DFT results

[r2SCAN+D3(BJ)-ATM] HfAuAl (F-43m, no. 216), Hf_Al^× defect, relative to the pure elements, supercell of 48 atoms: defect formation enthalpy ΔHf = 3.0 eV
[r2SCAN meta-GGA] (10-10) AgAlO2 surface (P63/mmc, no. 194), 10.0-Å-thick slab: ionisation energy = 5.4 eV
[r2SCAN meta-GGA] Y8GaGe3Te4 (R-3m, no. 166), Va_Y^× defect (next to 3 Ge and 3 Te), supercell of 32 atoms: DOS within ~0.4 eV of EF = 0.526 states/eV per atom
[TASK] CaAuAl4Ge2 (R-3m, no. 166): DOS within ~0.4 eV of EF = 0.171 states/eV per atom
[HSE06 hybrid DFT] CdBe2S3 (Cc): lattice parameter a = 6.323 Å, cell parameter along the b axis = 11.08 Å, lattice parameter c = 6.243 Å, mass per unit volume = 3.615 g/cm^3, average nearest-neighbor distance = 2.167 Å, β (conventional cell) = 107.9 deg
[r2SCAN+rVV10] InGa4Al3N8 (Cm, no. 8), Va_N^× defect (site 2 of 8), supercell of 32 atoms: total spin magnetic moment of the cell = 1 Bohr magnetons, largest atomic spin magnetic moment = 0.059 Bohr magnetons
[DFT (PBEsol)] Rh5Ge3, slab cut parallel to the (100) plane, around 14 angstroms thick, outermost rhodium swapped out for gold: DOS within ~0.2 eV of EF = 0.532 states/eV per atom
[DFT-LDA] Rh5Al (Cmmm): DOS within ~0.2 eV of EF = 1.154 states/eV per atom
[r2SCAN meta-GGA] benitoite-type BaSi4O9, B_Si defect (6-fold site), on 1 of 8 sublattice sites: mean dopant-site bond length (CN = 6) = 1.902 Å, relative change in volume per atom = 1.954 %
[r2SCAN+SOC] W2Mo2Si6GeC9 (Pm, no. 6), two solute atoms near each other: DOS within ~0.4 eV of EF = 0.348 states/eV per atom
[SOGGA] Mo4S5Se2Te, Te_Se^× defect (site 2 of 2) in a sheet, supercell of 36 atoms (remark: doubtful): EA = 3.7 eV
[DFT (PBEsol)] Ti2Nb2CN3 (C2/m), (010) surface, 7.6 Å film: DOS within ~0.2 eV of EF = 0.484 states/eV per atom
[SCAN] (111) Mg2C surface (Fm-3m, no. 225), 18.8-Å-thick slab: EA = 2.0 eV
[r2SCAN meta-GGA] Pd6CuIn (P4/mmm), Pt substituting for Pd (next to 2 Cu, 2 In and 8 Pd), 1 in 24: lattice parameter a = 3.930 Å, lattice parameter c = 7.801 Å, mean dopant-site bond length (CN = 12) = 2.772 Å, relative change in volume per atom = 0.063 %
[HSEsol] Au7AgIn6Sn2 (Pmm2, no. 25), Bi_Sn defect (next to 2 Ag and 5 Au), on 1 of 4 sublattice sites: DOS within ~0.4 eV of EF = 0.284 states/eV per atom
[HSE06+D3(BJ)] HHgOF (P212121, no. 19), Zn_Hg defect, on 1 of 8 sublattice sites: ΔE_sub = -2.5 eV
[SG4] PtAu (P4/nmm), neutral Pt vacancy, 36-atom cell: DOS within ~0.4 eV of EF = 0.876 states/eV per atom
[DFT-LDA] Fe2IrRh6 (C2/m): DOS within ~0.2 eV of EF = 1.278 states/eV per atom, DOS spin polarization near EF = 20.65 %, largest atomic spin magnetic moment = 2.701 Bohr magnetons
[TASK] InAlSe3 (R3m, no. 160), two-dimensional crystal, 2 ML (remark: doubtful): ionisation energy = 6.7 eV
[SevenNet-0 (machine-learned potential)] Zr3C2O (C2/m, no. 12), N_O defect, on 1 of 6 sublattice sites: ΔE_sub = 1.8 eV
[PET-OMat-S (machine-learned potential)] Ti5Co6Ni (Immm): Hill shear modulus = 60.93 GPa, Hill Young's modulus EH = 163.8 GPa, polycrystalline Poisson's ratio ν (Hill average) = 0.344, polycrystalline longitudinal elastic wave velocity vl = 5.977 km s⁻¹, transverse wave speed cT in a polycrystalline solid = 2.916 km s⁻¹, Debye temperature from elastic wave velocities = 419.3 K
[r2SCAN+SOC] (001) AgIn4 surface (I4/m, no. 87), 9.8-Å-thick slab (remark: doubtful: the cells may differ in a second way, such as a distortion that only some of them made, so their differences needn't come from the stated change): work function φ = 4.0 eV
[BEEF-vdW] Mn8Si (I4/mmm, no. 139), Si_Mn^× defect (next to 11 Mn and 1 Si), 27-atom host supercell, Mn-rich regime (remark: doubtful: it includes the strain energy of another functional's geometry): defect formation enthalpy ΔHf = -0.9 eV
[OFR2] Ti3MoN2 (C2/m, no. 12): calculated bandgap energy = 0.0 eV